Cd2SSe in R3m, +1.5% biaxial strain in the (0001) plane, other dimensions held | vdW-DF | effective mass of electrons 0.07 m_e
KBiO2 in R-3m | rev-vdW-DF2 | effective mass of electrons 0.35 m_e
SnPbO2 in Cmc2_1 | DFT-LDA | effective mass of electrons 0.25 m_e
CO2 in P6_222 | mBJ | effective mass of electrons 0.93 m_e
TiMoN2F4 in Amm2 | PW91 (remark: doubtful) | effective mass of electrons 0.62 m_e
Ga5AlP6 in Cm, -2% uniaxial strain along [010] | PBE+D3 | effective mass of electrons 0.33 m_e
h-BN, +0.75% uniaxial strain along [0001] | DFT-LDA | effective mass of electrons 0.52 m_e
Pb2ZrSnSe6 in Cm, +0.75% shear strain between [100] and [010] | r²SCAN | effective mass of electrons 0.61 m_e
In2Sn2O7 in Fd-3m, at 6 GPa | GGA-PBEsol | effective mass of electrons 0.16 m_e
Cs4HfGeCl12 in R-3m | GGA-PBEsol | effective mass of electrons 1.06 m_e
Sc4In3YN8 in Pm, +1.6% biaxial strain in the (001) plane | revTPSS | effective mass of electrons 0.40 m_e
LuAl3O6 in R3, +0.8% uniaxial strain along [1-100] | GGA-PBE | effective mass of electrons 0.37 m_e
SrClI in F-43m | r²SCAN | effective mass of electrons 0.62 m_e
Ti2Si3C5 in P3m1, +0.5% uniaxial strain along [0001] | DFT-LDA (remark: doubtful) | effective mass of electrons 0.92 m_e
CuPt-ordered GaAlAs2 | PBE+D3(BJ) | effective mass of electrons 0.06 m_e
Ga4InN5 in R-3m, +1% biaxial strain in the (0001) plane, other dimensions held | GGA-PBEsol | effective mass of electrons 0.22 m_e